DFT results

1. the reaction HiPr-amd* → iPr-amd* + H* on Al/Cu-terminated θ-CuAl2(101), HiPr-amd: N,N'-diisopropylacetamidine, iPr-amd: N,N'-diisopropylacetamidinate: RPBE//rev-vdW-DF2 activation barrier from the adsorbed reactant 1.05 eV, energy of the transition state relative to the gas-phase reactant 0.84 eV
2. SiTi in #62, vacancy-assisted vanadium migration, Ti-site substitution plus Ti vacancy, b < c < a cell convention: optB86b-vdW on r2SCAN geometries (remark: the same calculation in r2SCAN missed its lab check) activation energy of diffusion at a fixed vacancy concentration 3.21 eV
3. reaction Ru(dmpd)2* + O* → Ru(CH3C(CH)CHC(CH2)CH3)(dmpd)* + OH* on Ru(10-15) precovered with 5.9 O per nm², 1.69 nm² cell, dmpd: 2,4-dimethylpentadienyl: optB88-vdW//rev-vdW-DF2 (remark: the same calculation in rev-vdW-DF2 missed its lab check on clean surfaces' barriers; the layer rearranges into a higher form than its reference, and a lower one may exist; the search may have missed a lower arrangement of the layer; it binds differently on the clean surface; the clean surface's cell may differ in width) energy of the transition state less that on the clean surface, both relative to the gas 2.64 eV
4. α-quartz GeO₂ in #152, Si(Ge)–Al(Ge), charge -1, C1 symmetry, atom: the defect's Al, with 4 O as neighbours: DFT (r2SCAN) on-site force constant (stiffest axis, with all other atoms held) 32.6 eV/Å², on-site force constant (middle axis, with all other atoms held) 27.2 eV/Å², on-site force constant (softest axis, with all other atoms held) 26.6 eV/Å²